| Formula | Space group | System | Method | Remark | Surface energy [J m⁻²] |
|---|---|---|---|---|---|
| AlBN2 | P3m1 | (11-20) surface, 4.3 Å film | MACE-MPA-0 (machine-learned potential) | - | 1.05 |
| GeMoSi | I4mm | (110) surface, film thickness 6.9 Å | PET-OMat-S (machine-learned potential) | - | 1.70 |
| MnCrGa2 | Fm-3m | (110) surface, 8.2 Å film | PET-OMat-S (machine-learned potential) | - | 1.18 |
| rutile GeO$_{2}$ | - | (001) surface, film thickness 8.7 Å | PBE+D3(BJ) | doubtful: it includes the strain energy of another functional's geometry | 2.27 |